Computed values

| compound | space group | system | method | remark | result |
|---|---|---|---|---|---|
| Ca2Pd2Zn | Immm | - | r2SCAN+D3(BJ) | - | density of states within about 0.2 eV of the Fermi level 0.393 states/eV per atom |
| FePd6Sb | No. 123 | (001) biaxial strain, ε∥ = +3%, ε⊥ = 0 | DFT (r2SCAN) | - | density of states within about 0.2 eV of the Fermi level 0.569 states/eV per atom; spin polarisation near the Fermi level -42.44 %; largest spin moment on one atom 3.621 μB |
| Pt4Rh | I4/m | on the lattice of Co4Rh | vdW-DF-cx | - | density of states within about 0.2 eV of the Fermi level 1.277 states/eV per atom |
| Ge3Si2C | No. 156 | +3% shear, axes [11-20] and [0001] | hybrid DFT (HSE06) | - | density of states within about 0.2 eV of the Fermi level 0.062 states/eV per atom |
| Sc5IrGa2 | No. 139 | at the lattice parameters of Ti5IrGa2 | DFT (r2SCAN) | - | density of states within about 0.2 eV of the Fermi level 0.762 states/eV per atom; shear modulus (Hill average) 40.40 GPa; Young's modulus (Hill average) 113.2 GPa; elastic constant C11 325.1 GPa; elastic constant C12 97.90 GPa; elastic constant C13 179.6 GPa |
| Co4AuSn5 | No. 123 | - | DFT (LDA) | - | density of states within about 0.2 eV of the Fermi level 0.911 states/eV per atom; spin polarisation near the Fermi level -32.36 %; largest spin moment on one atom 0.440 μB |
| PuRu | No. 221 | uniaxially strained by +0.8% along [110] | DFT (LDA) | doubtful | density of states within about 0.2 eV of the Fermi level 2.571 states/eV per atom; mean Fermi velocity 1.593 10⁵ m/s; spin polarisation near the Fermi level 79.74 %; largest spin moment on one atom 4.411 μB |
| LuSe | No. 194 | at the lattice parameters of LuTe | DFT (r2SCAN) | - | density of states within about 0.2 eV of the Fermi level 0.380 states/eV per atom |
| Cu4In3Sn2Sb | No. 156 | - | MS0 | - | density of states within about 0.2 eV of the Fermi level 0.341 states/eV per atom |
| IrPtNi2Al4 | No. 107 | - | DFT (LDA) | - | density of states within about 0.2 eV of the Fermi level 0.438 states/eV per atom |
| Ga2B3N3P2 | No. 119 | under 9 GPa pressure | DFT (r2SCAN) | doubtful: the cell's symmetry or starting geometry may have kept it from a lower structure | density of states within about 0.2 eV of the Fermi level 0.281 states/eV per atom |
| HgGa4P4Te | No. 160 | - | SCAN | - | density of states within about 0.2 eV of the Fermi level 0.059 states/eV per atom |